Computed values

C54 titanium disilicide(100) surface in Fddd, 9.5 Å thin film | vdW-DF-C09 (remark: doubtful: it includes the strain energy of another functional's geometry) | E_surf: 2.61 J/m2
SeTe2(100) surface in C2, 7.2 Å thin film | PBE+D3 | E_surf: 0.32 J/m2
HfO2 in P42/nmc, (100) surface, 7.2 Å film | revPBE (remark: doubtful: it includes the strain energy of another functional's geometry) | E_surf: 0.78 J/m2
ClMg2P(11-20) surface in P-6m2, 9.0 Å thin film | DFT (LDA) (remark: doubtful: it includes the strain energy of another functional's geometry) | E_surf: 0.23 J/m2
BaS3Se(001) surface in P21/m, 13.6 Å thin film | r2SCAN+D3(BJ) (remark: doubtful: it includes the strain energy of another functional's geometry) | E_surf: 0.31 J/m2
AlCu4(0001) surface in R-3m, 10.4 Å thin film | DFT (PBE) | E_surf: 1.31 J/m2
MoNb(100) surface in Cmmm, 4.8 Å thin film | DFT (PBEsol) (remark: doubtful: it includes the strain energy of another functional's geometry) | E_surf: 3.24 J/m2
AgSi4 in Fmmm, (100) surface, 7.4 Å film | MACE-MPA-0 (machine-learned potential) | E_surf: 0.30 J/m2
AuPdSn8(010) surface in C222, 5.9 Å thin film | WC (remark: doubtful: it includes the strain energy of another functional's geometry) | E_surf: 0.41 J/m2
GeO4Si(010) surface in Cmmm, 6.1 Å thin film | DFT (PBE) (remark: doubtful: it includes the strain energy of another functional's geometry) | E_surf: 0.65 J/m2
cadmium tin diphosphide(11-20) surface in P3m1, 8.3 Å thin film | DFT (PBEsol) | E_surf: 0.48 J/m2
indium metal(001) surface in Im-3m, 7.4 Å thin film | PET-MAD-S 1.6 (machine-learned potential) | E_surf: 0.43 J/m2; vs experimental value: In (phase not stated): mean surface energy 0.674 J/m² (high temperature, printed temperature unit doubtful)
In5N2P3(100) surface in Imm2, 7.8 Å thin film | DFT (PBE) (remark: doubtful: it includes the strain energy of another functional's geometry) | E_surf: 0.59 J/m2
CsNC in Amm2, (010) surface, 8.6 Å film | MACE-MPA-0 (machine-learned potential) | E_surf: 0.19 J/m2
Ni4As3Bi in Imm2, (100) surface, 7.3 Å film | PET-OMat-S (machine-learned potential) | E_surf: 0.70 J/m2
Ni2SbTe2(11-20) surface in P63/mmc, 5.8 Å thin film | MACE-MPA-0 (machine-learned potential) | E_surf: 0.75 J/m2
D019 Co3Nb(0001) surface, 8.3 Å thin film | DFT (PBEsol) (remark: doubtful: it includes the strain energy of another functional's geometry) | E_surf: 3.01 J/m2
As2In5P3(11-20) surface in R3m, 4.2 Å thin film | DFT (PBEsol) | E_surf: 0.51 J/m2
CrB-type NiZr(001) surface, 12.2 Å thin film | DFT (PBE) | E_surf: 1.86 J/m2
AlAs5Ga4(100) surface in Imm2, 4.0 Å thin film | PET-MAD-S 1.6 (machine-learned potential) | E_surf: 0.59 J/m2
rock-salt lead monotelluride(001) surface, 12.9 Å thin film | DFT (PBEsol) | E_surf: 0.23 J/m2
WTiO4 in Pmma, (100) surface, 3.9 Å film | SevenNet-l3i5 (machine-learned potential) | E_surf: 0.55 J/m2
BiInIr(110) surface in F-43m, 11.4 Å thin film | DFT (PBE) (remark: doubtful: it includes the strain energy of another functional's geometry) | E_surf: 0.67 J/m2
CuMgO3Zn(11-20) surface in P3m1, 9.6 Å thin film | DFT (PBEsol) | E_surf: 1.04 J/m2
ZnTe in F-43m, (110) surface, 13.1 Å film | PET-OMat-S+D3(BJ) (machine-learned potential) | E_surf: 0.46 J/m2; vs experimental value: surface energy 0.56 J/m² ((110) face, fracture energy, fracture experiments)
PbCl2-type barium dibromide(001) surface, 14.8 Å thin film | PET-OMat-S (machine-learned potential) | E_surf: 0.16 J/m2
chalcopyrite zinc silicon diarsenide(110) surface, 7.9 Å thin film | RPBE (remark: doubtful: it includes the strain energy of another functional's geometry) | E_surf: 0.47 J/m2
Cu2Mn(0001) surface in P-3m1, 18.7 Å thin film | DFT (PBE) (remark: doubtful) | E_surf: 1.55 J/m2
AuCuLi4Sb2(11-20) surface in R3m, 11.3 Å thin film | PET-MAD-S 1.6 (machine-learned potential) | E_surf: 0.54 J/m2
cubic dimagnesium stannide(110) surface, 9.5 Å thin film | DFT (PBEsol) | E_surf: 0.66 J/m2
CuNa2O2(010) surface in Immm, 4.5 Å thin film | RPBE (remark: doubtful) | E_surf: 0.64 J/m2
titanium(IV) oxide(B), (100) slab, 17.5 Å thin film | Buckingham (force field) (remark: doubtful: a label or description may not fit the structure that was computed) | E_surf: 1.79 J/m2; vs experimental value: TiO2 (rutile, P42/mnm): mean surface energy 2.2 J/m² (surface enthalpy)